First-principles data

We ran r2SCAN+rVV10 on Cs2 O3 Os1 (space group P6₃/mmc, no. 194) (remark: has imaginary modes; without LO-TO splitting) and found that its highest Γ-point phonon frequency is 913 cm⁻¹. We ran r2SCAN+rVV10 on Ba1 In2 Se4 (space group I422, no. 97) (remark: without LO-TO splitting) and found that its highest Γ-point phonon frequency is 243 cm⁻¹. When La3CoAl2O9 (space group P-3m1) is calculated with r2SCAN+U (remark: has imaginary modes; without LO-TO splitting), the highest Γ-point phonon frequency is 793 cm⁻¹. We ran r²SCAN on B1 Ba1 F10 V1 (space group Pnma, no. 62) (remark: has imaginary modes; without LO-TO splitting) and found that its highest Γ-point phonon frequency is 1105 cm⁻¹.